Simulation summary

Task: estimate the PBEsol ΔSCF on r2SCAN+rVV10 geometries result for an N atom (bonded to 2 C and Sn; N-C 1.37 to 1.46 Å, N-Sn 2.10 Å) of intact adsorbed Sn(NMe2)4 on bare β-Si3N4(0001) (coverage 0.67 per nm²) (remark: not checked against measurements; the surface is metastable, as it has a lower form).
Answer: N 1s binding energy shift with respect to N bound to 2 C and one Sn in gas-phase TDMASn 1.12 eV

Q: What does r2SCAN with a full core hole give for an O atom (neighbours Ga at 1.83 Å (which has 4 O), Ga at 1.85 Å (4 O), Zn at 2.04 Å (4 O)) in amorphous gallium zinc oxide with an atomic Ga:Zn ratio of 5:1 (defect-free, quenched sample 2, 1 eV broadening, energy scale calibrated to ZnO's measured peak) (remark: such values missed their lab check; a learned potential made the glass)?
A: The oxygen K-edge photoabsorption onset (defined by σ reaching 0.25 Mb) is 532.50 eV, the O K-edge XAS centroid (528–548 eV) is 538.81 eV, the O K-edge NEXAFS peak position (1st of 2) is 535.2 eV and the O K-edge photoabsorption peak location (no. 2 of 2) is 544.7 eV.